compound; symmetry; system; theory; remark; result
(112̄0)-oriented hexagonal BaGa surface; P6₃/mmc; thickness t = 14.0 Å; HSE06; doubtful; electronic DOS in a window of about ±0.2 eV centered on the Fermi energy 0.964 states/eV per atom
tetragonal BaAu₂; I4₁/amd; -; HSE12; -; electronic DOS in a window of about ±0.2 eV centered on the Fermi energy 0.304 states/eV per atom
(110)-oriented tetragonal Ti₃VFe₄ surface; P4/mmm; thickness t = 4.1 Å; r2SCAN; doubtful; "electronic DOS in a window of about ±0.2 eV centered on the Fermi energy 1.034 states/eV per atom; spin polarization P close to the Fermi level -42.96 %; highest spin magnetic moment among all atomic sites 2.014 Bohr magnetons"
rhombohedral Ge₆SiC; R3m; -; HSE06; -; electronic DOS in a window of about ±0.2 eV centered on the Fermi energy 0.054 states/eV per atom
orthorhombic KScRu₂O₆; Imm2; -; BEEF-vdW; -; "electronic DOS in a window of about ±0.2 eV centered on the Fermi energy 0.482 states/eV per atom; spin polarization P close to the Fermi level -28.69 %; highest spin magnetic moment among all atomic sites 1.337 Bohr magnetons"
(110)-oriented full-Heusler ScPd₂Pb surface; -; thickness t = 7.0 Å; r2SCAN+rVV10; -; electronic DOS in a window of about ±0.2 eV centered on the Fermi energy 0.486 states/eV per atom
(101)-oriented tetragonal Ta₄PtNi surface; P4/mcc; thickness t = 3.9 Å; WC; -; electronic DOS in a window of about ±0.2 eV centered on the Fermi energy 1.196 states/eV per atom
CaZn4Al2; I4/mmm; -; optB86b-vdW; -; electronic DOS in a window of about ±0.2 eV centered on the Fermi energy 0.417 states/eV per atom
tetragonal SrMg₂InSn; I4mm; -; HSE06; -; electronic DOS in a window of about ±0.2 eV centered on the Fermi energy 0.211 states/eV per atom
(101)-oriented tetragonal Ti₃InAl₂ surface; P4/mmm; thickness t = 8.4 Å; vdW-DF3-opt1; -; electronic DOS in a window of about ±0.2 eV centered on the Fermi energy 1.157 states/eV per atom
(010)-oriented orthorhombic PtAg surface; Pmmn; thickness t = 7.1 Å; HSEsol+SOC; -; electronic DOS in a window of about ±0.2 eV centered on the Fermi energy 0.447 states/eV per atom
Ta2NbRu; Fm-3m; -; HISS+SOC; -; "electronic DOS in a window of about ±0.2 eV centered on the Fermi energy 0.445 states/eV per atom; average Fermi velocity 5.680 10⁵ m/s"
(110)-oriented tetragonal TaPd₂Zn surface; P4/mmm; thickness t = 8.0 Å; LDA; -; electronic DOS in a window of about ±0.2 eV centered on the Fermi energy 0.689 states/eV per atom
(112̄0)-oriented hexagonal Sr₂NiCuP₂ surface; P6̄m2; thickness t = 7.9 Å; AM05; -; electronic DOS in a window of about ±0.2 eV centered on the Fermi energy 0.621 states/eV per atom
YbMn2Ge2; I4/mmm; (100) surface, 7.8 Å film; PBEsol; doubtful; electronic DOS in a window of about ±0.2 eV centered on the Fermi energy 1.207 states/eV per atom
Ba3AuAg3; C2/m; (100) surface, 11.2 Å film; PBEsol; -; electronic DOS in a window of about ±0.2 eV centered on the Fermi energy 0.619 states/eV per atom